DFT results

With r2SCAN+rVV10 with HSE06 band edges, we obtain for an InSe (0001) [P6_3/mmc]/InP (111)B [F-43m] stack a valence-band offset (InSe minus InP) of 0.474 eV and a conduction-band offset (InSe minus InP) of 0.214 eV.
Calculations on a CaCN2 (11-20) [R-3m]/Cu2CdSiS4 (010) [Pmn2_1] stack with r2SCAN+rVV10 with HSE06 band edges yield a valence-band offset (CaCN2 minus Cu2CdSiS4) of -0.450 eV and a conduction-band offset (CaCN2 minus Cu2CdSiS4) of 2.05 eV.
With HSE06+SOC, we obtain for the Ge0.875Sn0.125–Si0.21875Ge0.6875Sn0.09375 heterointerface grown on Ge(001) a conduction-band offset (Si0.21875Ge0.6875Sn0.09375 minus Ge0.875Sn0.125) of 0.120 eV, a valence-band offset (Ge0.875Sn0.125 minus Si0.21875Ge0.6875Sn0.09375) of 0.249 eV and a calculated bandgap of Si0.21875Ge0.6875Sn0.09375 of 0.753 eV.
Calculations on a CaF2 (110) [Fm-3m]/Ag2GeO3 (001) [P2_12_12_1] stack with r2SCAN+rVV10 with HSE06 band edges yield a valence-band offset (CaF2 minus Ag2GeO3) of -3.83 eV and a conduction-band offset (CaF2 minus Ag2GeO3) of 4.42 eV.
With r2SCAN+rVV10 with HSE06 band edges, we obtain for a Sb2S3 (101) [Pnma]/YSF (10-10) [P6_3/mmc] stack a valence-band offset (Sb2S3 minus YSF) of 0.820 eV and a conduction-band offset (Sb2S3 minus YSF) of -0.929 eV.
Calculations on Fm-3m Pt(111) on R-3m CaUO4(01-12) with r2SCAN+rVV10 (remark: this method failed a lab check: work of separation) yield a work of separation of 1.25 J/m².
With r2SCAN+rVV10 with HSE06 band edges, we obtain for a film of ScPt3 (110) [Pm-3m] on CoAl2O4 (110) [Fd-3m], lattice match 2 (remark: this method failed a lab check: a barrier's change between two metals on one substrate) an n-type Schottky barrier height of 2.93 eV and a p-type Schottky barrier height of 2.16 eV.
Calculations on the monolayer ZrS2/Rh (110) interface with r2SCAN+rVV10 with HSE06 band edges (remark: the sheet didn't stay whole; this method failed a lab check: a barrier's change between two contacts, against spectra) yield an n-type Schottky barrier height of 0.611 eV and a p-type Schottky barrier height of 1.38 eV.